First-principles data

1. aqueous [SnCl4(H2O)2], octahedral, singlet: B3LYP-D4/C-PCM with 12 explicit outer waters ⟨d(Sn–Cl)⟩ 2.439 Å, mean Sn–O(water) bond distance 2.170 Å, number of solute–outer water hydrogen bonds with the solute as donor 4, number of H-bonds accepted from outer-shell waters 1